- Ga(C2H5O7P2)(OH)(H2O)2⁻ (aq), trigonal bipyramidal, singlet, ligand bound by 2 phosphoryl O, protonated at alcohol O and phosphoryl O; ligand, in any protonation state: 1-hydroxyethane-1,1-diphosphonate: B3LYP-D4/C-PCM with no outer waters shortest bond length from Ga to the ligand's phosphoryl O 1.882 Å, longest bond length from Ga to the ligand's phosphoryl O 1.897 Å, bond length from Ga to hydroxide 1.820 Å, shortest bond length from Ga to water 2.091 Å, longest bond length from Ga to water 2.106 Å